amorphous form of InGaZnO$_4$, Zn atom (neighbours O at 1.89, 1.95 and 1.99 Å; nearest metal Zn at 2.89 Å; 2.05 Å from the defect) at an O vacancy holding one H (charge 0; as H on metal; the missing O was bonded to 1 In, 1 Ga and 1 Zn; nearest metals In at 1.9 Å, Zn at 2.0 Å, Ga at 2.3 Å, In at 2.8 Å and In at 3.5 Å) by HSE06 on r²SCAN geometries (remark: a learned potential made the glass; it may ionize in a larger cell; this form is never the stable one in HSE06) → N$_s$↑ − N$_s$↓ in the atom's PAW sphere 0.032 electrons, p spin population ρ$_p$ inside the atom's PAW sphere 0.029 electrons, d-projected spin population within the atomic PAW sphere 0.013 electrons